Calculated properties

Task: estimate the r2SCAN result for LuY15O24 (C2).
Answer: single-crystal elastic constant C11 243 GPa, single-crystal elastic constant C12 112 GPa, single-crystal elastic constant C13 93.7 GPa, single-crystal elastic constant C22 224 GPa, single-crystal elastic constant C23 113 GPa and single-crystal elastic constant C33 244 GPa

Task: estimate the r2SCAN result for the barium strontium bismuth oxide Ba2SrBiO5 (Cmc21).
Answer: single-crystal elastic constant C11 127 GPa, single-crystal elastic constant C12 65.6 GPa, single-crystal elastic constant C13 46.5 GPa, single-crystal elastic constant C22 140 GPa, single-crystal elastic constant C23 56.4 GPa and single-crystal elastic constant C33 73.9 GPa